Calculated properties

We ran GLLB-SC on R-niobium pentoxide (+2.4% strain along [001], no Poisson relaxation) (remark: doubtful) and found that its hole mass (harmonic mean over directions) is 2.778 m_e.
When C16H10HgN4O2 (space group P-1) is calculated with LDA, the hole mass (harmonic mean over directions) is 1.688 m_e.
We ran SCAN+rVV10 on Ca9Te2SeC9 (space group P-62m) and found that its hole mass (harmonic mean over directions) is 0.488 m_e.
We ran rSCAN on CdBi2S4 (space group R-3m) and found that its hole mass (harmonic mean over directions) is 1.609 m_e.
When LiAgScAlS4 (space group I-4) is calculated with PBEsol, the hole mass (harmonic mean over directions) is 1.895 m_e, the shear modulus (Hill average) is 13.33 GPa, the Young's modulus (Hill average) is 36.90 GPa, the elastic constant C11 is 64.28 GPa and the elastic constant C12 is 49.40 GPa.
We ran LDA on C22H18O2 (space group P-1) (pressure: 2 GPa) (remark: doubtful) and found that its hole mass (harmonic mean over directions) is 3.440 m_e.
When AsGaCl6 (space group R-3) is calculated with LMBJ (remark: doubtful), the hole mass (harmonic mean over directions) is 1.950 m_e.
We ran r2SCAN on BaSr2O3 (space group C2/c) and found that its hole mass (harmonic mean over directions) is 1.709 m_e and its energy relative to the Immm order is -0.553 meV/atom.